Simulation summary

CaZrGeO5 [P-1], Lu substituting for Zr (site 2 of 2), 1 in 4 by MS0 => total magnetic moment per cell 1 μ_B, highest spin magnetic moment among all atomic sites 0.275 μ_B
Cu2CdSiS4 [Pmn21], Mn substituting for Si, 1 in 4 by optPBE-vdW => total magnetic moment per cell 2.999 μ_B, highest spin magnetic moment among all atomic sites 3.283 μ_B
Ti3Se2S3Te [P1] by HSE06+D3(BJ) (remark: doubtful: it includes the strain energy of another functional's geometry) => formation energy from the elements -1.32 eV per atom
TiPt2Se3Te3 [P3m1], substitutional I on the Te site (I_Te) (site 1 of 3), substitution level 1/12 by PBEsol+DMFT => maximum long-time d-shell magnetic moment in the paramagnetic phase 0.451 μ_B, largest instantaneous d-shell magnetic moment 1.506 μ_B
rhombohedral BaBiO3, substitutional Se on the Bi site (Se_Bi) (site 2 of 2), substitution level 1/6 by DFT (PBEsol) => ΔE_sub 0.82 eV
Ir2Ni3Cu3Al8 [P4mm], substitutional Li on the Cu site (Li_Cu) (next to 8 Al, 1 Cu and 5 Ir), substitution level 1/6 by r2SCAN+SOC => electronic DOS in a window of about ±0.4 eV centered on the Fermi energy 0.324 states/eV per atom
TiMoSi [Pnma] by vdW-DF2 => electronic DOS in a window of about ±0.4 eV centered on the Fermi energy 0.544 states/eV per atom
TeO3 [R-3c], Ge substituting for Te, 1 in 8 by r2SCAN meta-GGA => total magnetic moment per cell 2 μ_B, highest spin magnetic moment among all atomic sites 0.274 μ_B
Rb2PdSSe [Imm2], (100) surface, 3.7 Å film by mBEEF (remark: doubtful: it includes the strain energy of another functional's geometry) => γ_surf 0.47 J/m²
V2Ir3Zn [P4/mmm] by rVV10 (remark: doubtful: it includes the strain energy of another functional's geometry) => formation energy from the elements -0.39 eV per atom
CaAl2O4 [P21/m], (0 1 0) facet, t_film = 9.4 Å by revTPSS => calculated bandgap 4.17 eV
Au5Cu4Ga2 [C2/m] by DFT-LDA => electronic DOS in a window of about ±0.4 eV centered on the Fermi energy 0.277 states/eV per atom
HfNiSi3 [Cmmm], (1 0 0) facet, t_film = 5.8 Å by MACE-MPA-0 (machine-learned potential) => γ_surf 1.54 J/m²
diaboleite (H4Pb2CuO4Cl2), substitutional S on the Cl site (S_Cl) (1-fold site), substitution level 1/4 by DFT (PBEsol) => calculated gap between the highest occupied and lowest unoccupied levels 0.000 eV
Pd5Cu3 [Cmmm], substitutional Ag on the Cu site (Ag_Cu) (next to 2 Cu and 10 Pd), substitution level 1/12 by r2SCAN meta-GGA => electronic DOS in a window of about ±0.4 eV centered on the Fermi energy 0.841 states/eV per atom
Pt6Ni5Al [C2/m] by EAM (force field) => G_H 55.06 GPa, Hill Young's modulus E_H 151.6 GPa, Poisson's ratio (Voigt–Reuss–Hill average) 0.377, speed of sound (longitudinal, polycrystalline) 4.197 km s⁻¹, polycrystalline transverse sound velocity 1.866 km s⁻¹, Debye temperature from elastic constants 266.3 K